## orthorhombic CuAl₂ [#65]
GGA-PBEsol results
a-axis length: 3.879 angstrom
unit cell dimension b: 11.65 angstrom
cell parameter along the c axis: 3.791 angstrom
theoretical density: 4.558 g cm⁻³
average distance from each atom to its closest neighbor: 2.683 angstrom
separation of the closest pair of atoms: 2.666 angstrom
experimental value: CuAl2 (I4/mcm): density = 4.35 g/cm³

## Ba2ZrPbO6 [P4/mmm]
GGA-PBE results
a-axis length: 4.294 angstrom
cell parameter along the c axis: 8.550 angstrom
theoretical density: 7.047 g cm⁻³
average distance from each atom to its closest neighbor: 2.301 angstrom
Pb–neighbour distance averaged over the 6 closest atoms: 2.163 angstrom